compound; system; theory; remark; EB(Cu 2p3/2) (EF = 0, calibrated to one experimental line) [eV]; Cu 2p3/2 chemical shift referenced to the substrate's own Cu 2p3/2 line [eV]; Cu 2p3/2 initial-state shift vs. the substrate line [eV]; final-state (screening) contribution to the Cu 2p3/2 binding energy shift from the substrate line [eV]
pristine Cu(111); "surface Cu atom (bonded to H and 9 Cu; 0.1 Å above the adsorbate-free surface's top heavy atom) beside intact adsorbed SiHMe3, adsorbed at an areal density of 1.14/nm²"; r2SCAN ΔSCF on r2SCAN+rVV10 geometries; its lab check passed, but had no case like this; 932.81; 0.00; 0.01; -0.01